At the optB88-vdW level, AuPb (space group P6₃/mmc, hexagonal) shows an elastic stiffness constant C13 of 45.45 GPa, an elastic stiffness constant C33 of 94.98 GPa, an elastic stiffness constant C44 of 20.75 GPa, a Poisson's ratio (Voigt–Reuss–Hill average) of 0.382, an aggregate compressional wave velocity V_P of 2.475 km s⁻¹ and an aggregate shear-wave velocity V_S of 1.081 km s⁻¹.